First-principles data

rubidium auride oxide [Cmcm, #63] | DFT (r2SCAN) | ρ_calc 4.84 g cm⁻³ | energy relative to competing phases 8 meV per atom | cohesion energy 2.46 eV/atom
V4LiO8 [Pm, #6] | r2SCAN+U | ρ_calc 4.18 g cm⁻³ | energy relative to competing phases 43 meV per atom
Pt2B [Pnnm] | DFT (r2SCAN) | ρ_calc 16.95 g cm⁻³ | energy relative to competing phases -50 meV per atom | cohesion energy 6.14 eV/atom | density of states at the Fermi energy 0.20 per eV per atom
AcSn2Br7 [Cmc21] | r2SCAN+rVV10 | ρ_calc 5.38 g cm⁻³ | energy relative to competing phases 33 meV per atom | cohesion energy 3.54 eV/atom